## Cu2In in I4/mmm, tetragonal
DFT-r2SCAN results
remark: doubtful
energy per atom referenced to the Fd-3m structure: 61.99 meV per atom